Computed values

Crystal  Space group  Case  Functional  Remark  Result
a-Si2N2O with coverages of 1.7 nm⁻² for NH2, 3.4 nm⁻² for OH and 3.4 nm⁻² for NH  -  etch step (*O)Si(OH)3 + H2O(g) → *OH + Si(OH)4(g) (H2O breaking the last Si-O back bond, with a neighbouring group of the surface as the proton's relay; once the site has reacted with 2 H2O), at the Si that starts bonded to O at 1.62, O at 1.63, O at 1.63 and O at 1.68 Å, whose 1.68 Å bond breaks, 1.18 nm² cell  RPBE//r2SCAN+rVV10  r2SCAN+rVV10 missed its lab check on barriers; a barrierless path may exist; a higher saddle may lie on the way; its edge-sharing tetrahedra may be unusually reactive; one patch of a glass that a learned potential made; one site of one small amorphous model; the saddle covers only a later part of the step; the surface is metastable, as it has a lower form  forward barrier from the adsorbed state 0.78 eV; energy of the transition state with respect to the infinitely separated reactants 0.38 eV
p(2×2)-reconstructed clean Ge(100) with buckled dimers  -  one impact of a neutral 50 eV Ar atom, incident along the normal, on a line that passes 0.78 Å from Ge 3.0 Å below the top and 1.28 Å from Ge 4.4 Å below the top, slab at 0 K  r2SCAN meta-GGA  not checked against measurements; not converged with the k-mesh; one trajectory, not a mean  net energy change of the relaxed slab plus any departed species at rest, relative to the pristine slab and the free projectile 12.22 eV
LaF3(0001)  -  ligand transfer F* + CCl4 → Cl* + CFCl3, which hands Cl to a top La atom (originally bonded to 9 F), 1.33 nm² cell  HSE06-D3(BJ)//r2SCAN+rVV10  not checked against measurements; other bonds change too  overall reaction energy, separated reactants to separated products -0.48 eV; reaction energy to the adsorbed products, referenced to the separated reactants, excluding desorption -0.97 eV; desorption energy of the product molecule 0.49 eV
hydroxylated m-HfO2(-111) surface with terminal OH, bridging OH and H2O coverages of 2.3, 2.3 and 2.3 nm⁻²  -  F atom (bonded to Mo, and to Hf of the surface; accepting an H bond from O; F-Mo 2.01 Å, F-surface Hf 2.40 Å) of intact adsorbed MoF6, coverage 0.76 per nm²  PBEsol ΔSCF on r2SCAN+rVV10 geometries  not checked against measurements; a bond of the surface opens  F 1s binding energy shift relative to F bonded to Mo in gas-phase MoF6 -3.08 eV
clean (1-102) face of Al2O3 in the alpha phase  -  C atom (in C2H3O2; bonded to 2 O and C) of reacted acetic acid (split into C2H3O2 (on Al) and H (on O)), coverage 0.82 per nm²  PBEsol ΔSCF on r2SCAN+rVV10 geometries  not checked against measurements; other products may be lower; less sure, as electrons probably drifted into a level that the hole pulls down  C 1s binding energy shift relative to C bonded to 2 O and C in gas-phase AcOH -0.81 eV
SiHCl3* → SiHCl2* + Cl* over Si-terminated Mo3Si(110) in the presence of 3.0 CO per nm²  -  1.35 nm² cell  optB88-vdW//rev-vdW-DF2  the same calculation in rev-vdW-DF2 missed its lab check on clean surfaces' barriers; DFT didn't follow the whole path; the clean surface's value is doubtful  transition-state energy relative to that on the clean surface, both referenced to the gas phase 0.00 eV
Ga-Zn-O in the amorphous phase (Ga:Zn at. ratio 1:2)  -  O atom (bonded to 3 Ga; 2.95 Å from the defect) at interstitial H (charge -1; as H on metal; nearest metals Zn at 1.6 Å, Zn at 1.8 Å, Ga at 3.2 Å, Ga at 3.4 Å and Zn at 3.5 Å)  r2SCAN meta-GGA  such values missed their lab check; a learned potential made the glass; usually not the lowest form at this charge; includes a lasting rearrangement of the glass  ¹⁷O QCC (C_Q) 4.79 MHz; EFG asymmetry parameter η 0.12
decomposition of HCN* to CH* and N* on the Sc/Si-terminated (010) surface of ScSi indexed with c < a < b  -  -  optB88-vdW//rev-vdW-DF2  the same calculation in rev-vdW-DF2 missed its lab check  Ea from the adsorbed reactant 0.91 eV; ETS relative to the gas-phase reactant -0.95 eV
silicon(IV) oxide  P41212, No. 92  α-cristobalite structure, in shear on (010) along [100], other stresses relaxed  r2SCAN meta-GGA  -  true (Cauchy) shear stress when sheared by 1.4% 0.39 GPa; true (Cauchy) shear stress when sheared by 3.5% 0.97 GPa; true (Cauchy) shear stress when sheared by 7% 1.93 GPa; true (Cauchy) shear stress when sheared by 10.5% 2.86 GPa; true (Cauchy) shear stress when sheared by 14% 3.77 GPa; true (Cauchy) shear stress when sheared by 17.5% 4.66 GPa
SiH2Cl2 adsorbed on the clean adatom–rest-atom reconstructed Si(111)-(2×2) surface  -  coverage 0.65 per nm², intact  HSE06-D3//r2SCAN+rVV10  the same calculation in r2SCAN+rVV10 missed its lab check; at best metastable, as a reacted form is lower in r2SCAN+rVV10  adsorption energy (negative if bound) -0.56 eV
β-Si3N4  P63/m  Mg on Si's site next to P on Si's site, charge 0, spin 1/2, about C1 symmetry, nucleus: Si with 4 N at 1.72 to 1.74 Å, 1.74 Å from the atom with the most spin, mean of 2 alike  PBEsol on HSE06 geometries  -  atomic spin population (Voronoi partitioning) 0.005 electrons
reaction Ru(EtCp)(dmpd)* → Ru(dmpd)* + (EtCp)* on Ru(10-15) precovered with 5.9 O per nm²  -  1.69 nm² cell, dmpd: 2,4-dimethylpentadienyl  optB88-vdW//rev-vdW-DF2  the same calculation in rev-vdW-DF2 missed its lab check on clean surfaces' barriers; the barrier may be far too high, as the path may not begin at the reactant's lowest pose; the layer rearranges into a higher form than its reference, and a lower one may exist; the search may have missed a lower arrangement of the layer  ETS relative to the gas-phase reactant -1.01 eV
Ga-Zn-O in the amorphous phase (Ga:Zn at. ratio 2:1)  -  O atom (bonded to 2 Ga and 1 Zn at 1.81 to 1.95 Å), defect-free, quenched sample 6  LAK on r2SCAN geometries  such values missed their lab check; a learned potential made the glass  ¹⁷O QCC (C_Q) 5.10 MHz
elementary step Pt(CH2CHCH2)2* + * → Pt(CH2CHCH2)(CH2CHCH)* + H* on Pt(111)  -  -  harmonic transition-state theory on optB88-vdW//rev-vdW-DF2  the same calculation in rev-vdW-DF2 missed its lab check on barriers  base-10 logarithm of the forward reaction rate constant in s⁻¹ at 200 °C 3.7; base-10 logarithm of the forward reaction rate constant in s⁻¹ at 300 °C 5.4; base-10 logarithm of the forward reaction rate constant in s⁻¹ at 400 °C 6.6; log10 kb (s⁻¹ per site, unit coverages) at 300 °C 4.9; log10 of the reactive sticking coefficient at 300 °C 0.0
w-aluminium nitride  -  O atom occupying a N lattice site paired with a Zr atom occupying an Al lattice site, charge -1, Cs symmetry, atom: the defect's O, with 3 Al and 1 Zr as neighbours  r2SCAN meta-GGA  -  largest eigenvalue of the on-site force-constant matrix (all other atoms held fixed) 30.4 eV/Å²; on-site IFC (intermediate axis, other atoms fixed) 19.8 eV/Å²; on-site force constant along the softest direction (all other atoms fixed) 11.9 eV/Å²
(Ca, Zr) co-doped layered hexagonal AlN with 16.7% Ca and 16.7% Zr on the cation sites, layers held flat  -  clamped to the wurtzite phase's (0001) plane at -1% biaxial strain, one quasi-random Al32Ca8Zr8N48 cell  DFT-LDA  not checked against measurements  a-axis lattice parameter 3.252 Å; unit-cell edge c 4.626 Å
In-Ga-O in the amorphous phase (In:Ga at. ratio 2:1)  -  O atom (bonded to 3 In and 1 Ga; 3.66 Å from the defect) at an O vacancy (charge +2; the missing O was bonded to 4 In; nearest metals In at 2.2 Å, In at 2.4 Å, In at 2.6 Å, In at 2.7 Å and In at 3.5 Å)  LAK on r2SCAN geometries  such values missed their lab check; a learned potential made the glass  ¹⁷O QCC (C_Q) 1.75 MHz
Y-doped layered hexagonal AlN (33.3% of cation sites, layers held flat)  -  clamped to the wurtzite phase's (0001) plane at 0% biaxial strain, one quasi-random Al32Y16N48 cell  HSE06 on r2SCAN+rVV10 geometries  not checked against measurements  energy relative to the wz film 325.7 meV per formula unit
β-phase Ga2O3(010) surface after hydroxylation, with areal densities of 5.8 nm⁻² for terminal OH and 5.8 nm⁻² for bridging OH  -  reaction O-H* + GaMe2(OiPr) → O-GaMe(OiPr)* + CH4 (first ligand exchange), 1.37 nm² cell  RPBE//r2SCAN+rVV10  not checked against measurements; other bonds change too  reaction energy to the adsorbed product state, referenced to the separated reactants, before desorption -0.83 eV
gallium mononitride  P63mc, No. 186  Sc_Ga at an (a+c)-type threading mixed dislocation, Burgers vector 1/3⟨11-23⟩, line along [0001], glide plane (1-100), lowest core structure found, one defect per 10.4 Å of line  r2SCAN meta-GGA  this method missed its lab check in Si; may not be converged with the cell's size  defect–dislocation binding energy for q = 0, positive for attraction 1.33 eV
titanium carbosilicide  P63/mmc, No. 194  Sb diffusing interstitially  PBEsol on r2SCAN geometries  not checked against measurements; a lower path may be missing  activation energy for migration within the (001) plane 1.63 eV; transition-state solution energy of Sb, highest saddle, vs. elemental bulk Sb 2.95 eV
tungsten monocarbide  P-6m2, No. 187  V_C–B complex, B next to 6 W and 2 C  r2SCAN meta-GGA  -  Bader charge on B -0.89 e; QTAIM atomic basin volume of B 8.6 Å^3
wolfram  Im-3m, No. 229  palladium atoms randomly occupying tungsten lattice sites, 3.0 per 100 lattice sites  DFT (PBEsol)  -  minimum Pd–Pd nearest-neighbor distance 2.79 Å; minimum Pd–W nearest-neighbor distance 2.70 Å; minimum W–W nearest-neighbor distance 2.66 Å
V_O near the a-SiO2/β-Ga2O3(010) interface  -  1.5 Å into the amorphous SiO2 from interface 1, at a site bonded to 2 Si  HSE06 hybrid DFT  one site in one model; includes a wider rearrangement of the stack; this method missed its lab check  (+2/0) charge-state transition level above the valence-band edge of β-Ga2O3 1.96 eV; transition level below conduction band of β-Ga2O3 (+2/0) 2.24 eV; (+2/0) charge transition level above the VBM of amorphous SiO2 2.43 eV; CTL (+2/0) depth below the a-SiO2 CBM 5.04 eV
hexagonal germanium(IV) oxide  -  N atom occupying an O lattice site paired with an Y atom occupying a Ge lattice site, charge 0, spin 1, about C1 symmetry, nucleus: O with 1 Ge at 1.70 Å and 1 Y at 2.08 Å, 2.91 Å from the atom with the most spin  r2SCAN on HSE06 geometries  in a test radical the isotropic part was over 25% off the all-electron value  a_iso(¹⁷O) -5.30 MHz; electron–nuclear dipolar coupling constant T for ¹⁷O (A∥ = A_iso + 2T) -2.57 MHz
4H-SiC  P63mc  S on C's site next to vanadium (V, which isn't a vacancy) on Si's site, 4H polytype, charge +2, spin 1/2, on the quasi-cubic site of C and the quasi-cubic site of Si, about Cs symmetry, nucleus: Si with 4 C at 1.87 to 1.90 Å, 3.19 Å from the atom with the most spin, mean of 2 alike  DD-PBE0 on HSE06 geometries  -  atomic spin population (Voronoi partitioning) 0.003 electrons
product complex of the gas-phase ligand exchange Ti(CH3)CpCl2 + Al(CH3)3 → Ti(CH3)2CpCl + Al(CH3)2Cl  -  singlet  ωB97X-D3(BJ)  -  entropy relative to the separated reactants at 298 K and 1 bar -199.6 J/(mol K); Cl–Al bond length (additional bond between the reactants) 2.26 Å; Cl–Al Mayer BO (additional inter-reactant bond) 0.64; net Hirshfeld charge on the first reactant moiety 0.11 e
single Co adatom on a coherently strained Pt bilayer on a substrate of Ir(111)  -  -  transition-state theory on RPBE with r2SCAN+rVV10's prefactor  not checked against measurements; the added element's arrangement is assumed; only a scale, as the barrier is under 3 kT  adatom hop rate per path along the easy diffusion direction at 400 °C 1.4e+11 s⁻¹
In-Zn-O in the amorphous phase (In:Zn at. ratio 5:1)  -  O atom (bonded to 4 In; to 3 In without the defect; 2.66 Å from the defect) at interstitial H (charge -1; as a hydroxyl; nearest metals In at 2.5 Å, In at 2.6 Å, In at 2.6 Å, In at 2.8 Å and In at 2.9 Å)  r2SCAN meta-GGA  not checked against measurements; a learned potential made the glass; it may ionize in a larger cell; metals trap two of the electrons, and in HSE06 such forms are almost never as stable as charge +1; without the cell's charged background, about 0.2 eV higher per unit of positive charge; with the core hole its sign may differ  O 1s binding energy shift in the initial-state approximation, relative to the O mean in the pristine film -0.40 eV; initial-state chemical shift of the O 1s XPS binding energy from the same atom's defect-free value -0.02 eV
aqueous SiF3-BH3⁻  -  before any attack on the bond shown by the dash  B3LYP-D4/C-PCM  continuum solvation is poor at so high a charge  Si-B bond distance (bond to the leaving group) 1.953 Å
regular Si atom (as a self-trapping site) near the interface of HfO2/nitrided SiO2 on Si(001)  -  2.3 Å into the amorphous SiO2 from interface 1, the upper (001) face of Si against SiO2, at a site bonded to 4 O  HSE06 hybrid DFT  one site in one model; shallow levels aren't counted  q for all EF within the Si band gap 0.00 e
Al monomer on Os(0001)  -  -  transition-state theory on r2SCAN+rVV10  this method missed its lab check on barriers  adatom hop rate per path along the easy diffusion direction at 25 °C 8.8e+07 s⁻¹; adatom hop rate per path along the easy diffusion direction at 100 °C 7.7e+08 s⁻¹; adatom hop rate per path along the easy diffusion direction at 250 °C 9.1e+09 s⁻¹; adatom hop rate per path along the easy diffusion direction at 400 °C 3.6e+10 s⁻¹